r2SCAN+rVV10 gives the reaction [C4H10N]* + Ru(tmm)(CO)3 → [C4H10N]Ru(tmm)(CO)2* + CO (Ru(tmm)(CO)3 = tricarbonyl(trimethylenemethane)ruthenium) at a full inhibitor layer of butylamine (bound by BuNH2 → C4H10N* + ½ H2; 5.6 per nm²), less one molecule per cell, on clean TiN(100) (1.78 nm² of surface per supercell) (remark: not checked against measurements; the separated products may be too high) a reaction energy (from the separated reactants to the separated products) of 1.39 eV.
CCSD(T)//PBE0-D3(BJ) gives the gas-phase reaction W(vtms)(CO)5 → W(vtms)(CO)4 + CO (vtms: vinyltrimethylsilane) a bond dissociation enthalpy at 298 K of 125.2 kJ/mol.
harmonic transition-state theory on r2SCAN+rVV10//rev-vdW-DF2 predicts that the bond-breaking step MoOCl4* → MoOCl3* + Cl* on boron-precovered molybdenum (110), 23.2 B nm⁻² (slab area 1.12 × 10⁻¹⁴ cm² per cell) (remark: the same calculation in rev-vdW-DF2 missed its lab check on clean surfaces' barriers) has a log10 of the backward rate constant in s⁻¹ (300 °C, per site at unit coverages) of -5.0 and a log10 of the reaction probability per collision from the gas (300 °C) of 0.0.
LAK + Boltzmann transport gives L10 TiAl(111) roughened by 0.5 monolayer of its own atoms on random lattice sites (2-sample average, 111 Å² lateral cell) (remark: the same calculation in r2SCAN missed its lab check on pure metals; a lower electronic state was found but not used) a diffuseness 1 - p of electron scattering (share of drift momentum lost, 0 if specular) of 0.870, an added resistivity times thickness per surface of a thick film (averaged over current directions) of 15.86 μΩ cm nm, an added resistivity times thickness per surface of a thick film (current along [1-10]) of 12.56 μΩ cm nm and an added resistivity times thickness per surface of a thick film (current along [11-2]) of 19.15 μΩ cm nm.
ωB97M-V//ωB97X-D3(BJ) predicts that the gas-phase electron-impact dissociative ionization e + W(OH)4 → W(OH)3⁺ + OH + 2e (remark: not checked against measurements) has a thermochemical threshold energy at 0 K of 10.66 eV.
RPBE//rev-vdW-DF2 gives the elementary step AlFI3* + * → AlFI2* + I* on Al3Ti(110) with Al termination (remark: this method puts whole depositions too far uphill) a reaction energy (each species adsorbed separately) of -0.69 eV.
HSE06-D3(BJ)//r2SCAN+rVV10 predicts that the reaction Al* + 3 F* + 2 HNMe2(g) → Al vacancy + AlF(NMe2)2(g) + 2 HF(g) at a top Al atom (originally bonded to 5 F) on 5-coordinate surface site on α-AlF3(01-12) (periodic surface cell, 1.92 nm² in area) (remark: r2SCAN+rVV10 missed its lab check on which materials etch) has an overall reaction energy per atom removed of 7.11 eV.
PBE0-D3(BJ)/SMD//B3LYP-D4 predicts that hydrolysis of the Si–N bond in the silicon nitride cluster model Si(NHSiH3)(NH2)2-NH2 by water in aqueous solution (associative pathway in pure water, 3 extra explicit H2O) (remark: this method missed its lab check; ωB97M-V's Si-N barriers are far below those from measured etch rates) has a Gibbs energy barrier at 25 °C (largest rise from the reactants or any minimum reached first) of 72.5 kJ/mol and a log10 of the Eyring rate per bond in s⁻¹ (25 °C, in pure water) of 0.1.